First-principles data

[r²SCAN with spin-orbit coupling] AgCuHgSnTe₄ (space group #82), temperature: 300, doping: 20: conductivity mass with 10²⁰ electrons per cm³ at 300 K = 0.23 mₑ, conductivity mass with 10²⁰ holes per cm³ at 300 K = 0.54 mₑ